Simulation summary

Formula, Case, Functional, Remark, NQCC C_Q for ¹⁷O [MHz]
amorphous In-Ga-Zn oxide (In:Ga:Zn = 10:1:1), "O atom (bonded to 3 In; 2.79 Å from the defect) at an O vacancy (charge +2; the missing O was bonded to 4 In; nearest metals In at 2.1 Å, In at 2.4 Å, In at 2.6 Å, In at 2.6 Å and Zn at 3.4 Å)", HSE06 on r2SCAN geometries, such values missed their lab check; a learned potential made the glass, 4.64